{"compound": "KCaBiCl6", "space_group": "P-31c, no. 163", "method": "phonons at Γ and the response to a field (r2SCAN)", "AMSET input static dielectric constant ε0": 7.1, "effective polar-mode energy Epo [meV]": 24}
{"compound": "BaSr4O5", "space_group": "R-3m, no. 166", "method": "HSE06", "calculated minimum vertical gap between the valence and conduction bands [eV]": 4.24}
{"compound": "stannite-type Cu2HgGeTe4", "method": "Boltzmann equation in r2SCAN", "off-diagonal share of the lattice thermal conductivity at 300 K from r2SCAN Boltzmann transport [%]": 2.62, "mean relative phonon linewidth at 300 K (BTE, r2SCAN) [%]": 2.32}
{"compound": "scheelite-type barium tungstate", "method": "MPB, on r2SCAN with the gap of HSE06", "min. pitch of two adjacent waveguides operating at 450 nm [nm]": 939}
{"compound": "ferroelectric lithium tantalate", "space_group": "R3c, no. 161", "system": "temperature: 300", "method": "HSE06", "lattice thermal conductivity along the most conductive direction at 300 K from the Boltzmann transport equation with HSE06 [W/(m K)]": 7.26, "mean lattice contribution to the thermal conductivity at 300 K with all elements monoisotopic (Boltzmann equation, HSE06) [W/(m K)]": 5.97, "four-phonon scattering rate normalized to the total rate for heat-carrying phonons at 300 K (BTE at the HSE06 level) [%]": 7.6, "phonon mean-free-path at a normalised accumulated thermal conductivity of 0.5 at 300 K (Peierls–Boltzmann equation, HSE06) [nm]": 17.2, "lattice thermal conductivity along the a axis at 300 K from the Boltzmann transport equation with HSE06 [W/(m K)]": 5.31, "b-axis lattice thermal conductivity at 300 K (HSE06, phonon BTE) [W/(m K)]": 5.31, "experiment": "thermal conductivity 4.4 W/(m K) (298 K)"}
{"compound": "ScTi2N3", "space_group": "P-3m1, no. 164", "system": "spin-orbit: if heavy", "method": "r2SCAN", "logarithmic average phonon frequency ω_log in r2SCAN, including any spin-orbit correction [meV]": 34.3, "clean-limit London penetration depth (r2SCAN, with any spin-orbit correction) [nm]": 48, "clean-limit coherence length (r2SCAN, with any SOC correction) [nm]": 101, "relative spread of the superconducting gap over the Fermi surface (r2SCAN, with any SOC correction) [%]": 40, "product λ⟨ω²⟩ of EPC constant and mean square phonon frequency in r2SCAN, with any SOC correction [meV²]": 1081}
{"compound": "CdGa4As4S", "space_group": "R3m", "system": "wavelength: 10600", "method": "at 10600 nm, r2SCAN carried to HSE06's gap by Miller's rule", "maximum phase-matched d_eff at 10600 nm [pm/V]": 67.37, "phase-matched figure of merit d_eff²/n³ at 10600 nm [pm²/V²]": 159.56, "orientationally averaged second-order non-linear coefficient d for a 10600 nm pump [pm/V]": 55.29, "maximum second-order NLO coefficient d with the second harmonic co-polarized with the 10600 nm pump [pm/V]": 77.52}
{"compound": "SmMnSbO (001) surface", "space_group": "P4/nmm, no. 129", "method": "r2SCAN", "remark": "may be polar", "E_surf [J m⁻²]": 1.27}